Simulation summary

optB86b-vdW on r2SCAN geometries predicts that Os dissolved in TiB<sub>2</sub> in P6/mmm, no. 191 (Δμ<sub>i</sub> ≤ 0 and vacancy E<sub>f</sub> ≥ 0 as the only bounds on the rich limits, no limits from other compounds) (remark: not checked against measurements; may not be converged with the cell's size; this route is in doubt) has a Ti-rich equilibrium activation enthalpy of interstitial diffusion, with its most stable site as the zero of energy of 8.09 eV and a B-rich equilibrium activation enthalpy of interstitial diffusion, with its most stable site as the zero of energy of 11.38 eV.
PBEsol on r2SCAN geometries predicts that Fe dissolved in NbSi<sub>2</sub> in P6<sub>2</sub>22, no. 180 (Δμ<sub>i</sub> ≤ 0 and vacancy E<sub>f</sub> ≥ 0 as the only bounds on the rich limits, no limits from other compounds) (remark: not checked against measurements) has a Nb-rich equilibrium activation enthalpy of interstitial diffusion, with its most stable site as the zero of energy of 2.93 eV and a Si-rich equilibrium activation enthalpy of interstitial diffusion, with its most stable site as the zero of energy of 3.90 eV.